Computed values

We ran r²SCAN on TiRhGe in F-43m, No. 216 and found that its largest local moment is 0.55 μ_B, its Js is 0.21 T, its spin polarization ratio at the Fermi energy (absolute value) is 58 % and its energetic preference for ferromagnetism over the lowest-lying alternative ordering is 16 meV per magnetic atom.